Computed values

* O₈Ru₃W (Cmmm): DFT (PBEsol) formation energy per atom -1.40 eV atom⁻¹
* Ir₂NiPdSi₄ (Pm): DFT (PBEsol) formation energy per atom -0.68 eV atom⁻¹
* GePt₄Si (P6̄m2): DFT (PBEsol) formation energy per atom -0.36 eV atom⁻¹
* MgSe₂Zn (P3m1), ordered P3m1 structure with 38% unlike-atom pairs: DFT (LDA) (remark: doubtful: it includes the strain energy of another functional's geometry) formation energy per atom -0.91 eV atom⁻¹
* SnSiGe2 (P-4m2): MACE-MPA-0 (machine-learned potential) formation energy per atom 0.08 eV atom⁻¹
* GeMnPt (P6₃/mmc): DFT (r2SCAN) (remark: doubtful: it includes the strain energy of another functional's geometry) formation energy per atom -0.46 eV atom⁻¹
* Pt₂SeTe₅Zr (P3m1): MACE-MPA-0 (machine-learned potential) (remark: doubtful: it includes the strain energy of another functional's geometry) formation energy per atom -0.62 eV atom⁻¹
* Mg₂Y (P6₃/mmc): DFT (PBEsol) formation energy per atom 0.03 eV atom⁻¹
* MoN₂W (P6̄m2), ordered P6̄m2 structure with 8% unlike-atom pairs: WC (remark: doubtful: it includes the strain energy of another functional's geometry) formation energy per atom -0.40 eV atom⁻¹
* AlBrLiP (P6₃mc): PET-MAD-S 1.6 (machine-learned potential) formation energy per atom -0.31 eV atom⁻¹
* CsLiMoS₄ (F4̄3m): DFT (r2SCAN) formation energy per atom -0.97 eV atom⁻¹
* BiSbTe₃ (C2/m): r2SCAN+D3(BJ)-ATM (remark: doubtful: it includes the strain energy of another functional's geometry) formation energy per atom -0.13 eV atom⁻¹
* O₆Te₂TiZr₃ (Pm): DFT (PBE) formation energy per atom -2.53 eV atom⁻¹
* Pb2TiFeO6 (P4/mmm): DFT (PBEsol) formation energy per atom -1.78 eV atom⁻¹
* AlGaInSb₃ (Cm): PBE+D3 formation energy per atom -0.16 eV atom⁻¹
* Li2WNi3O8 (P63mc): PBE+U formation energy per atom -1.70 eV atom⁻¹
* La₂SSe₂ (P6̄m2): DFT (PBEsol) formation energy per atom -1.74 eV atom⁻¹
* MoPt (Pmma): DFT (PBEsol) formation energy per atom -0.36 eV atom⁻¹
* AlLiS₂ (P3m1): DFT (PBEsol) formation energy per atom -1.13 eV atom⁻¹
* MoSe₈Sn₂V (P2/m): DFT (PBEsol) (remark: doubtful: it includes the strain energy of another functional's geometry) formation energy per atom -0.39 eV atom⁻¹
* Ba₂GaO₆Os (Fm3̄m): DFT (PBEsol) (remark: not the ground state) formation energy per atom -2.08 eV atom⁻¹
* Co₇Si₆Ti₄ (Im3̄m): MACE-MPA-0 (machine-learned potential) formation energy per atom -0.73 eV atom⁻¹
* GeSiV (I4mm): DFT (PBE) (remark: doubtful: it includes the strain energy of another functional's geometry) formation energy per atom -0.23 eV atom⁻¹
* Al₂BaO₆Zr (R32): DFT (r2SCAN) (remark: doubtful: it includes the strain energy of another functional's geometry) formation energy per atom -3.20 eV atom⁻¹
* C₂SiTa (P3m1), ordered P3m1 structure with 38% unlike-atom pairs: SevenNet-0 (machine-learned potential) formation energy per atom -0.16 eV atom⁻¹
* double perovskite AgAsCl₆Cs₂: DFT (PBE) formation energy per atom -1.25 eV atom⁻¹
* As₂In₆P₃Sb (P3m1): DFT (PBEsol) formation energy per atom -0.14 eV atom⁻¹
* WNi3GeSi3 (Pm): revPBE (remark: doubtful: it includes the strain energy of another functional's geometry) formation energy per atom -0.21 eV atom⁻¹
* CdMn₂PdSb₂ (Pm): DFT (PBEsol) (remark: doubtful: the cells may differ in a second way, such as a distortion that only some of them made, so their differences needn't come from the stated change) formation energy per atom 0.04 eV atom⁻¹
* AlP₂Sb (R3m): SCAN formation energy per atom -0.10 eV atom⁻¹
* MgHgZnTe3 (P3m1): DFT (PBEsol) formation energy per atom -0.30 eV atom⁻¹
* AuNi₂O₄Sb (P2/m): DFT (PBEsol) (remark: doubtful) formation energy per atom -0.61 eV atom⁻¹